Calculated properties

Task: estimate the r²SCAN result for monoclinic TlV3O8 in P2_1/m, No. 11.
Answer: magnetic moment 0.0 μB/atom

Q: What does r2SCAN+U give for MgTi(BO3)2 in R-3?
A: The magnetic moment is 0.0 μB/atom.

Q: What does r²SCAN give for orthorhombic Mg2Cu in Fddd, No. 70?
A: The magnetic moment is 0.0 μB/atom.

Q: What does r²SCAN give for monoclinic YAsO4 in P2_1/c, No. 14?
A: The magnetic moment is 0.0 μB/atom.

Q: What does r2SCAN+rVV10 give for orthorhombic Cd3O2Se in Cmcm, No. 63?
A: The magnetic moment is 0.0 μB/atom.

Q: What does r2SCAN+rVV10 give for monoclinic Rb2TlP7 in Cc, No. 9?
A: The magnetic moment is 0.0 μB/atom.

Task: estimate the r2SCAN+rVV10 result for orthorhombic Sr2CdSb2 in Cmc2_1, No. 36.
Answer: magnetic moment 0.0 μB/atom

Task: estimate the r²SCAN result for hexagonal CeTa3S6 in P6_322, No. 182 (remark: the magnetic order is undecided).
Answer: magnetic moment 0.0 μB/atom

Q: What does PBEsol give for rhombohedral NaLa3RuO6 in R-3c, No. 167?
A: The magnetic moment is 0.0 μB/atom.

Task: estimate the r2SCANh result for orthorhombic Bi3NbO7 in C222_1, No. 20.
Answer: magnetic moment 0.0 μB/atom

Q: What does r²SCAN give for Ta3NbN4 in P-6m2?
A: The magnetic moment is 0.0 μB/atom.

Q: What does r²SCAN give for Nb4CN2 in C2/m?
A: The magnetic moment is 0.0 μB/atom.

Q: What does r²SCAN give for tetragonal Ba3LaIr in P4/mmm, No. 123?
A: The magnetic moment is 0.0 μB/atom.

Q: What does r²SCAN give for hexagonal InSn in P6_3/mmc, No. 194?
A: The magnetic moment is 0.0 μB/atom.

Q: What does r²SCAN give for tetragonal BaSr2TiO5 in P4/ncc, No. 130?
A: The magnetic moment is 0.0 μB/atom.

Q: What does r2SCAN+rVV10 give for Ba2HfTaO6 in Fm-3m?
A: The magnetic moment is 0.0 μB/atom.